GaN, Fe_i, charge state +3, 5 unpaired electrons, free-carrier scattering neglected, defect concentration 1 × 10²⁰ cm⁻³, T = 300 K, RTA
functional: HSE06 (partly with r2SCAN force constants) + T-matrix and Boltzmann transport
remark: the same calculation in r2SCAN missed its lab check on dopants that give free carriers; the defect's scattering is probably a little low; leaves out scattering by the defect's spin or reorientation
frequency up to which the spectral thermal conductivity integrates to 50% of κ_lat: 1.6 THz
MFP at the 50% point of the phonon thermal conductivity accumulation function: 1500 nm

beta-SiC, Ga_C, charge state +1, 2 unpaired electrons, free-carrier scattering neglected, defect concentration 1 × 10²⁰ cm⁻³, T = 300 K, RTA
functional: PBEsol (partly with r2SCAN force constants) + T-matrix and Boltzmann transport
remark: the same calculation in r2SCAN missed its lab check on dopants that give free carriers; the defect's scattering is probably a little low; leaves out scattering by the defect's spin or reorientation; may not be converged in the phonon mesh; rough, as its electronic state depends on the k-points; sensitive to a small gap between the defect's levels
frequency up to which the spectral thermal conductivity integrates to 50% of κ_lat: 1.8 THz
MFP at the 50% point of the phonon thermal conductivity accumulation function: 2200 nm